First-principles data

Crystal & System & Functional & Remark & Result \\
\hline
(101̄0) face of α-quartz SiO₂ carrying 7.6 vicinal silanol groups per nm² & etch step (*O)3Si(OH) + HF(g) + HF(g) → (*O)2SiF(OH) + *OH + HF(g) (HF breaking the Si-O back bond, with a second HF as the proton's relay), 1.31 nm² slab model & RPBE//r²SCAN+rVV10 & r2SCAN+rVV10 missed its lab check on barriers; a better way to the gas may need less & overall barrier (largest rise from any state to a later one, desorption included) 2.81 eV \\
clean NiSi(010) (Pnma setting, b the shortest axis) & C atom (bonded to 3 H and C; one of 8 alike) of intact adsorbed Ti(OiPr)4, surface coverage 0.44 nm⁻² & PBEsol ΔSCF on r²SCAN+rVV10 geometries & its lab check passed, but had no case like this; the thin slab distorts; the surface is metastable, as it has a lower form; partly dissociated, with a bond stretched by over 18% & core-level C 1s binding energy (from the Fermi level, calibrated to one measured line) 285.24 eV \\